amorphous HfO2 film surface with an areal OH density of 6.7/nm², reaction O-H* + Hf(NMe2)4 → O-Hf(NMe2)3* + HNMe2 (Hf(NMe2)4 = tetrakis(dimethylamido)hafnium) at a full inhibitor layer of p-toluidine (bound by toluidine + OH* → C7H8N* + H2O; 4.2 per nm²), cell footprint 1.19 nm², gas pressure set to 10 Pa by transition-state theory on HSE06-D3(BJ)//r2SCAN+rVV10 (remark: not checked against measurements; from a constrained structure, not a true saddle; one patch of a glass that a learned potential made; with estimated vibrations) -> common logarithm of the forward reaction rate coefficient (per second, from the adsorbed state) at 250 °C -49.4
bare ruthenium(0001), tricarbonyl(trimethylenemethane)ruthenium adsorbed on a full inhibitor layer of CF3C2H4SH (bound by CF3C2H4SH → C3H4SF3* + ½ H2; 5.7 per nm²), less one molecule per cell,, surface cell area 1.57 nm² by optB88-vdW//r2SCAN+rVV10 (remark: not checked against measurements; the reference layer relaxed to a lower form) -> ΔE_ads for the molecularly adsorbed state (negative = stable) -0.84 eV
bare tungsten(110), reaction [Cl]* + Hf(NMe2)4 → NMe2* + [Cl]Hf(NMe2)3 (Hf(NMe2)4 = tetrakis(dimethylamido)hafnium) at a full inhibitor layer of dichlorodimethylsilane (bound by SiMe2Cl2 → SiC2H6* + 2 Cl*; 2.0 per nm²), surface cell area 1.48 nm² by optB88-vdW//r2SCAN+rVV10 (remark: not checked against measurements; from a constrained structure, not a true saddle) -> apparent barrier (transition state vs. separated reactants) -0.02 eV, E_TS − E_IS, with the adsorbed state as initial state (IS) 0.90 eV
clean TiN(100), reaction Mo(CO)6 → Mo(CO)5* + CO* at a full inhibitor layer of 1,2,4-triazole (bound by triazole → C2H2N3* + ½ H2; 5.6 per nm²), cell footprint 1.78 nm², gas pressure set to 10 Pa by transition-state theory on rev-vdW-DF2//r2SCAN+rVV10 (remark: not checked against measurements; from a constrained structure, not a true saddle; its electronic state is in doubt; the final products' energy is unknown; with estimated vibrations) -> log10(r_net / s⁻¹) per site at 150 °C, competing reactions neglected -51.6, log10(r_net / s⁻¹) per site at 250 °C, competing reactions neglected -42.2, log10(r_net / s⁻¹) per site at 350 °C, competing reactions neglected -35.7
bare copper(111), reaction [C6H6N]* + TiI4 → I* + [C6H6N]TiI3 at a full inhibitor layer of aniline (bound by aniline → C6H6N* + ½ H2; 5.4 per nm²), cell footprint 1.48 nm², gas pressure set to 10 Pa by transition-state theory on rev-vdW-DF2//r2SCAN+rVV10 (remark: not checked against measurements; a lower path may exist; from a constrained structure, not a true saddle; the final products' energy is unknown; with estimated vibrations) -> log10(r_net / s⁻¹) per site at 250 °C, competing reactions neglected -58.5, log10(r_net / s⁻¹) per site at 400 °C, competing reactions neglected -45.6, log10(r_net / s⁻¹) per site at 550 °C, competing reactions neglected -37.4
amorphous SiO2 with 4.1 OH per nm², reaction C8H11O2Si* + H2O → C8H12O3Si + H* at a full inhibitor layer of trimethoxy(phenyl)silane (bound by SiPh(OMe)3 + H* → SiC8H11O2* + CH4O; 2.1 per nm²), 1.45 nm² cell, gas at 10 Pa by transition-state theory on HSE06-D3(BJ)//r2SCAN+rVV10 (remark: r2SCAN+rVV10 missed its lab check on layers' densities and losses; one patch of a glass that a learned potential made; the slab has a lower form) -> Arrhenius-form activation energy for release of the gaseous product from the surface at 250 °C 0.89 eV, log10 k_des (k_des in s⁻¹) for the gaseous product at 250 °C 10.4